Computed values

Si (silicon), Zn_Si-S_Si, q = +1, S = 1/2, approximate Cs symmetry
functional: HSE06
remark: probably depends on the cell's size
net unpaired spin on all sulfur atoms combined: 0.01 electrons
net unpaired spin on all silicon atoms combined: 0.88 electrons
net unpaired spin on all zinc atoms combined: 0.12 electrons